First-principles data

We ran GGA-PBEsol on Ga substituting for Al in hcp Al (P63/mmc) (1 in 48) and found that its density of states within about 0.4 eV of the Fermi level is 0.443 states/eV per atom.

We ran MS-B86bl on the (110) surface of KAg3Te2 (C2/m) (8.6 Å film) and found that its electron affinity is 2.8 eV.

When a (100)-oriented Li2SrAsH surface (Cmcm, #63) (4.2 Å thick film) is calculated with SG4, the ionization potential is 3.4 eV.

We ran PET-OMAD-S (machine-learned potential) on substitutional Ge on the Si site in LiNi2Si (Fm-3m, #225) (substitution level 1/8) and found that its substitution energy is 0.6 eV.

When a (010)-oriented Sr2Cu surface (C2/m, #12) (4.3 Å thick film) is calculated with r²SCAN, the surface energy is 0.5 J/m².

We ran HSE on Fe3Co3Pt2Ni2 (P4mm, #99) and found that its net magnetic moment is 1.8 μB per atom.

We ran r2SCAN+SOC on a neutral Ru vacancy in CaRu2Zn2B (P4/mmm) (24-atom cell, from the pure elements) and found that its formation energy is 2.1 eV.

When a (11-20)-oriented V3AgS6 surface (R-3, #148) (5.5 Å thick film) is calculated with vdW-DF-cx, the calculated band gap is 0.0 eV.

We ran HSE on a (100)-oriented LaNiAs2 surface (P4/nmm, #129) (5.9 Å thick film) and found that its work function is 3.7 eV.

When a neutral missing Si atom (site 5 of 5) in GeSi5 (P-6m2, #187) (supercell of 48 atoms) is calculated with r²SCAN (remark: doubtful: the cell, or its vacuum, may be too small for this result), the calculated widest gap near the Fermi level is 0.389 eV and the calculated gap between filled and empty levels is 0.389 eV.

When a (100)-oriented Mg2ScZn surface (I4/mmm, #139) (6.8 Å thick film) is calculated with r²SCAN, the density of states within about 0.2 eV of the Fermi level is 0.818 states/eV per atom.

When Pb substituting for Ti in Ti2Nb2C3N (R-3m) (1 in 8) is calculated with r²SCAN, the lattice constant a is 3.146 Å, the lattice constant c is 30.69 Å, the mean distance from the doped site to its 6 nearest neighbours is 2.340 Å and the change in volume per atom is 3.782 %.

When a sheet of NiSe2 (P-3m1) (1 layer) is calculated with TASK, the ionization potential is 5.0 eV.

We ran HSE on Si substituting for N (6-fold site) in ZnWN2 (P63mc) (6.25% Si) and found that its density of states within about 0.4 eV of the Fermi level is 0.061 states/eV per atom.

We ran r²SCAN on Sn3GeO8 (Immm, #71) and found that its calculated band gap is 1.7 eV.

We ran PET-MAD-S 1.6 (machine-learned potential) on PdBiAs (P213, #198) and found that its shear modulus (Hill average) is 31.31 GPa, its Young's modulus (Hill average) is 84.12 GPa, its elastic constant C11 is 135.9 GPa, its elastic constant C12 is 66.44 GPa, its elastic constant C44 is 29.22 GPa and its Poisson's ratio (Hill average) is 0.344.

When substitutional Sb on the Mg site (next to 3 Se and 1 Te) in Mg2Cd4Se3Te3 (Cm, #8) (substitution level 1/6) is calculated with mBEEF, the net spin moment of the cell is 1 μB and the largest spin moment on one atom is 0.305 μB.

When IrNi4 (I4/m) is calculated with r²SCAN, the density of states within about 0.2 eV of the Fermi level is 1.196 states/eV per atom, the spin polarisation near the Fermi level is -55.13 % and the largest spin moment on one atom is 0.785 μB.

We ran GGA-PBEsol on substitutional Fe on the Cr site in HfCrAs (P31m, #157) (substitution level 1/9) and found that its lattice constant a is 6.709 Å, its lattice constant c is 3.464 Å, its mean distance from the doped site to its 12 nearest neighbours is 2.771 Å and its change in volume per atom is -0.218 %.

When a (111)-oriented Cs2ThCl6 surface (Fm-3m, #225) (18.5 Å thick film) is calculated with HSE, the ionization potential is 8.0 eV.

We ran GGA-PBEsol on substitutional Ir on the Si site in akimotoite (magnesium metasilicate) (substitution level 1/14) and found that its substitution energy is 7.5 eV.

When substitutional B on the C site (site 1 of 3) in Nb6C3N (R3, #146) (substitution level 1/12) is calculated with MS-B86bl, the density of states within about 0.4 eV of the Fermi level is 0.436 states/eV per atom.

When a slab cut parallel to the (001) plane of Sr3AgIn (t_film ≈ 11 Å, surface ∥ parent {110}_tet) is calculated with HSE (remark: doubtful), the density of states within about 0.2 eV of the Fermi level is 0.731 states/eV per atom.

When a neutral Bi self-interstitial in Hf5Bi4 (I4/m, #87) (bismuth-rich, 27 atoms/cell) is calculated with HSE (remark: doubtful: it includes the strain energy of another functional's geometry), the formation energy is 2.3 eV.

When InAl2BP4 (Amm2) is calculated with SevenNet-l3i5 (machine-learned potential), the volume is 19 Å³ per atom.

We ran HSE on a (11-20)-oriented MgCd3ZnTe5 surface (R3m, #160) (4.5 Å thick film) and found that its calculated band gap is 3.0 eV.

We ran LDA+U on N substituting for O in SrCu2O2 (I41/amd) (25% N) and found that its net spin moment of the cell is 0.915 μB and its largest spin moment on one atom is 0.352 μB.

We ran r2SCAN+rVV10 on a two-dimensional crystal of HfZrSSe3 (Cm, #8) (2 ML) (remark: doubtful) and found that its electron affinity is 5.3 eV.

When a neutral Se antisite on the Te site (site 1 of 3) in Hg6SSe2Te3 (P1, #1) (pure-element reservoirs, 36-atom supercell) is calculated with TM (remark: doubtful: it includes the strain energy of another functional's geometry), the formation energy is -0.2 eV.

When In2AlTeSe2 (Cm, #8) is calculated with rev-vdW-DF2, the formation energy is -0.5 eV per atom.

We ran GGA-PBEsol on AuCoS2 (R-3m, #166) and found that its formation energy is -0.4 eV per atom.

We ran HSE on a slab cut parallel to the (001) plane of Ti5O2 (≈8 Å thick, Ti → Zr substitution at the outermost Ti sites) and found that its density of states within about 0.2 eV of the Fermi level is 0.443 states/eV per atom.